First-principles data

formula  symmetry  system  functional  remark  result
aqueous In-O scission with the HF/H₃O⁺ pair as the etchant (InCl₂(H₂O)-OIn(OH)₂(H₂O) cluster for In₂O₃)  -  1 M pre-complexed etchant, +3 explicit H2O, new metal-ligand bond forms first  ωB97M-V/SMD//B3LYP-D4  this method missed its lab check; the metal has fewer neighbors than in many solids, so may react far more easily than its film; the metal may hold too few waters; ωB97M-V's barriers on metals are below measured ones; forms with a further bridge, which can be much lower, were left out  gas-phase electronic contribution to ΔG‡ at 25 °C 33.2 kJ mol⁻¹; continuum solvation contribution to the Gibbs energy of activation at 25 °C 12.2 kJ mol⁻¹; ΔZPVE term in ΔG‡ (25 °C) -3.1 kJ mol⁻¹; thermal enthalpy term ΔH‡_therm of the Gibbs energy of activation at 25 °C -3.7 kJ mol⁻¹; entropic contribution (−TΔS‡) to the Gibbs free energy of activation at 25 °C 7.4 kJ mol⁻¹
beta-Ga2O3  C2/m  Si on Ga's site next to Ti on Ga's site, charge +1, spin 1/2, on the Ga site with 4 O at a mean 1.84 Å and the Ga site with 6 O at a mean 2.00 Å, about Cs symmetry, nucleus: O with 2 Ga at 1.82 to 1.93 Å and 1 Ti at 2.00 Å, 2.0 Å from the atom with the most spin, mean of 2 alike  HSE06 hybrid DFT  -  p-orbital spin population in the atom's PAW sphere -0.003 electrons
purple plague  Fm3̄m, cubic  Co diffusion by exchange with a vacancy, on the Al sublattice, in a pair with one Al vacancy  PBEsol on r2SCAN geometries  not checked against measurements  vacancy–solute binding energy, positive for attraction 0.60 eV
HfO₂(1̄11) (monoclinic, hydroxylated, 2.3 terminal OH nm⁻² + 2.3 bridging OH nm⁻²)  -  surface O atom (bonded to 3 Hf, and to Zr of the adsorbate; 1.5 Å below the adsorbate-free surface's top heavy atom) beside the adsorbed product of the step O-H* + O-Zr(C5H5)(NMe2)2* → (O)2Zr(C5H5)(NMe2)* + HNMe2 (earlier: ZrCp(NMe2)3 binds at O-H and loses NMe2 as HNMe2), adsorbed at a surface density of 0.76 × 10¹⁴ per cm²  r2SCAN ΔSCF on r2SCAN+rVV10 geometries  its lab check passed, but had no case like this; the product may have lower forms  O 1s binding energy (referenced to the vacuum level of the adsorbate-free surface, calibrated to one measured line) 535.22 eV; O 1s relative binding energy (substrate line set to zero) 0.02 eV; ΔBE_initial(O 1s) vs. substrate peak 0.04 eV; O 1s final-state shift vs. the substrate line -0.02 eV
V_O near the GeO₂/Ge(110) interface  -  3.3 Å into a-GeO₂ from interface 1, 2 Ge neighbors, EF = E_VBM(Ge), O₂ molecule reference  r2SCAN meta-GGA  one site in one model; not checked against measurements  defect formation energy in charge state 0 2.77 eV
amorphous In-Ga-Zn oxide (In:Ga:Zn = 2:1:3)  -  O atom (bonded to 2 In and 2 Zn; to 3 In and 1 Zn without the defect; 3.51 Å from the defect) at interstitial H (charge -1; as a hydroxyl; nearest metals Zn at 2.5 Å, Zn at 2.6 Å, In at 2.8 Å, Ga at 3.0 Å and In at 3.2 Å)  LAK on r2SCAN geometries  such values missed their lab check; a learned potential made the glass; it may ionize in a larger cell; metals trap two of the electrons, and in HSE06 such forms are almost never as stable as charge +1; includes a lasting rearrangement of the glass  electric quadrupole coupling constant C_Q of the O-17 nucleus -2.11 MHz
adsorbate-free Ir(111)  -  band of the umbrella of CH3 bonded to O (one mode per cell) at the reacting site before the step OMe* + H* → MeOH (earlier: MeOH dissociates at a bond to H), cell area 1.0 nm²  rev-vdW-DF2  not checked against measurements  infrared band strength per cell for out-of-plane polarisation 1.5 km/mol
amorphous In-Ga-Zn oxide (In:Ga:Zn = 3:2:1)  -  O atom (bonded to 3 In and 1 Zn; 3.71 Å from the defect) at interstitial H (charge -1; as a hydroxyl; nearest metals In at 2.6 Å, Ga at 2.6 Å, In at 2.6 Å, In at 2.6 Å and Ga at 2.9 Å)  LAK on r2SCAN geometries  such values missed their lab check; a learned potential made the glass; it may ionize in a larger cell; metals trap two of the electrons, and in HSE06 such forms are almost never as stable as charge +1  electric quadrupole coupling constant C_Q of the O-17 nucleus -1.11 MHz